DFT results

| Crystal | Functional | Remark | G$_{ads}$ (harmonic), 10 Pa, 200 °C [eV] | G$_{ads}$ (harmonic), 10 Pa, 300 °C [eV] | G$_{ads}$ (harmonic), 10 Pa, 400 °C [eV] |
|---|---|---|---|---|---|
| AlHCl$_{2}$ adsorbed on the Al/Ru termination of RuAl(110) | RPBE//rev-vdW-DF2 | the same calculation in rev-vdW-DF2 missed its lab check on binding energies; some starts fell apart, so it may be short-lived | -0.87 | -0.61 | -0.36 |
| AlH(CH$_{3}$)I on Al/Cu-terminated θ-CuAl$_{2}$(101) | optB88-vdW//rev-vdW-DF2 | the same calculation in rev-vdW-DF2 missed its lab check on binding energies | -0.27 | 0.00 | 0.27 |